Computed values

## OsAl [Pm-3m], interstitial Os, in an open site, not as a dumbbell, lowest such form found
r²SCAN + dilute-defect thermodynamics with r²SCAN vibrations results
remark: not checked against measurements; uses lower magnetic states in which it wasn't relaxed
log10 ceq (per lattice site) at 400 °C, stoichiometric composition: -43.2
log₁₀ of the thermal-equilibrium defect concentration per lattice site at 400 °C for an 0.2 at.% Al excess: -45.1
log₁₀ of the thermal-equilibrium defect concentration per lattice site at 400 °C for an 0.2 at.% Os excess: -41.3

## vacuum-separated HfO₂ (010) slab containing 6 cation planes and constructed from the non-centrosymmetric orthorhombic structure (space group Pca2_1), top and bottom surfaces each losing 2 O per 26 Å² cell and gaining 2 F per O lost, polar direction c
one-shot HSE06 on r²SCAN+rVV10 orbitals and geometries results
remark: this method missed its lab check; the k-mesh can miss a band edge
bulk-referenced ionization potential (average of the two surfaces): 8.43 eV